First-principles data

SrMgNF [No. 160]
functional: PET-MAD-S 1.6 (machine-learned potential)
volume: 18.5 A^3/atom